First-principles data

Task: estimate the r²SCAN result for the Ti₂MnFe₃(202̄1) surface [P6₃/mmc, hexagonal].
Answer: surface energy 2.53 J/m2

Q: What does r²SCAN give for the BaMg₁₁(312) surface [I4₁/amd, tetragonal]?
A: The surface energy is 0.78 J/m2.

Q: What does r²SCAN give for La₅ThTaO₁₂ [P1, triclinic] (nonmagnetic calculation)?
A: The volume is 15.9 Å³/atom.

Task: estimate the HSE result for BiAuO₃ [Pnma, orthorhombic].
Answer: computed band gap 2.02 eV

Q: What does HSE06+D3 give for Hg₂Ga(BC₄N₄)₃(CN)₄ [P3m1, trigonal]?
A: The net magnetic moment is 0.00 μB/atom.

Task: estimate the r²SCAN result for the ZrRuSi(101̄1) surface [P6̄2m, hexagonal].
Answer: surface energy 2.40 J/m2

Q: What does r²SCAN give for Ti₂NbSi [Cmcm, orthorhombic]?
A: The elongation of the equilibrium shape is 1.07, the flatness of the equilibrium shape is 1.01, the share of the equilibrium shape on its main form of face is 19 %, the mean surface energy of the equilibrium shape is 2.314 J/m², the formation energy of a 5 nm particle is -0.222 eV per atom and the sphericity of the equilibrium shape is 0.97.

Q: What does HSE give for a neutral vacant O site in high-temperature BaGeO₃ (O-rich conditions)?
A: The formation energy is 3.43 eV.

Q: What does r²SCAN give for the tetragonal Mo₂B(321) surface?
A: The surface energy is 3.27 J/m2.

Q: What does r²SCAN give for Ti2Nb2GaC3 [P63/mmc]?
A: The density is 6.46 g/cm³, the energy above competing phases is 34 meV/atom, the cohesive energy is 6.76 eV/atom and the states at Fermi level is 0.58 per eV per atom.

Task: estimate the GGA-PBEsol result for V₂Pt₃ [I4/mmm, tetragonal].
Answer: bulk modulus 270 GPa

Task: estimate the HSE result for CaAl₂P₂ [R3̄m, rhombohedral].
Answer: computed least direct gap 2.38 eV, density 2.43 g/cm³ and energy above competing phases 22 meV/atom